r2SCAN+rVV10 run on fcc Pd(100) grown on SiC(100) [F4̄3m] finished: d_min (film–substrate) = 1.94 Å, potential step due to the interface dipole = -1.42 eV
r2SCAN+rVV10 run on cubic AgCl(100) grown on cubic Si(110), coincidence cell 4 finished: interface separation energy = 1.30 J/m2, d_min (film–substrate) = 2.17 Å, potential step due to the interface dipole = -0.289 eV